Relaxed structures from a DFT study of the reaction SiH3N(CH3)2* → SiH2N(CH3)2* + H* on Si-terminated NbSi2(10-12) precovered with 16.3 F per nm²

They can include metastable forms and reference structures, such as a clean host or a free molecule. Learned potentials proposed many of the starting structures, and made any amorphous part.

A slab (F25Nb27Si60), relaxed in rev-vdW-DF2 with the first 45 atoms held:
112
Lattice="14.3393 0 0 -4.658 10.7008 0 0 0 27.5" pbc="T T F"
Si 10.837 1.617 6
Si 6.56 2.243 6.037
Si -0.275 5.184 6
Si 9.787 5.81 6.037
Si 2.952 8.751 6
Si -1.325 9.377 6.037
Si 13.782 0.504 6.487
Si 2.67 4.071 6.487
Si 5.897 7.638 6.487
Nb 8.364 0.541 6.881
Si 4.105 1.081 6.863
Nb 11.592 4.108 6.881
Si 7.332 4.648 6.863
Nb 0.479 7.674 6.881
Si 10.559 8.215 6.863
Nb 0.284 2.986 7.313
Nb 3.511 6.553 7.313
Nb 6.738 10.12 7.313
Nb 1.702 0.082 7.744
Nb 4.929 3.648 7.744
Nb 8.156 7.215 7.744
Si 9.119 3.031 7.763
Si -1.993 6.598 7.763
Si 1.234 10.165 7.763
Si 12.238 1.901 8.138
Si 1.126 5.468 8.138
Si 4.353 9.035 8.138
Si 6.803 2.023 8.588
Si 2.526 2.649 8.626
Si 10.03 5.59 8.588
Si 5.753 6.216 8.626
Si -1.082 9.157 8.588
Si 8.981 9.783 8.626
Si 9.748 0.911 9.076
Si -1.364 4.478 9.076
Si 1.863 8.045 9.076
Nb 4.331 0.947 9.47
Si 0.071 1.487 9.451
Nb 7.558 4.514 9.47
Si 3.298 5.054 9.451
Nb 10.785 8.081 9.47
Si 6.525 8.621 9.451
Nb 10.589 3.393 9.901
Nb -0.523 6.96 9.901
Nb 2.704 10.526 9.901
Nb 4.101 7.624 10.249
Nb 11.97 0.478 10.265
Si 5.091 3.425 10.379
Nb 0.868 4.051 10.418
Si 8.348 6.975 10.351
Si -2.761 10.57 10.412
Si 8.205 2.31 10.751
Si 11.435 5.859 10.768
Si 0.336 9.436 10.781
Si 12.758 2.969 11.089
Si 4.966 10.159 11.117
Si 5.998 6.013 11.233
Si 1.704 6.609 11.23
Si 9.23 9.61 11.22
Si 2.769 2.421 11.264
Si 5.773 1.333 11.665
Si 8.996 4.929 11.666
Si -2.119 8.454 11.672
Nb 0.218 1.362 12.023
Nb 3.575 5.007 12.003
Nb 6.775 8.489 11.969
Si 10.35 1.867 12.067
Si -0.82 5.673 12.12
Si 2.545 8.974 12.114
Nb 9.882 7.398 12.417
Nb 3.521 0.22 12.52
Nb 6.74 3.819 12.452
Si 12.269 0.039 12.847
Si 4.467 7.345 12.787
Nb 8.009 0.783 12.872
Nb 11.227 4.332 12.899
Nb 0.139 7.96 12.937
Si -0.17 3.682 13.104
F 4.619 3.786 13.562
F 7.796 7.325 13.612
Si 5.062 9.628 13.631
Si 12.342 2.159 13.673
F 2.446 5.082 13.939
F 0.775 1.044 14.227
Si 4.03 2.215 14.184
Si 7.217 5.748 14.229
F 9.846 9.012 14.28
F -2.398 10.047 14.262
Si 1.668 6.475 14.536
F 6.627 0.174 14.642
Si 8.196 3.106 14.576
F 9.748 3.752 14.594
F 0.251 3.949 14.644
Si -2.925 6.77 14.575
F -1.413 7.481 14.638
Si 0.368 10.383 14.628
F 8.757 1.538 14.866
F 11.881 5.209 14.94
F 0.734 8.793 14.995
F 2.794 2.708 15.065
F 5.949 6.262 15.069
F 2.983 7.259 15.081
Si -3.906 10.326 15.115
F 5.268 2.296 15.23
F 5.343 9.521 15.218
F 8.403 5.813 15.324
F 8.967 10.671 15.708
F 1.012 6.021 15.918
F 10.855 7.247 15.993
F 4.454 0.02 16.084
F 7.668 3.376 16.059
F -3.146 10.193 16.493
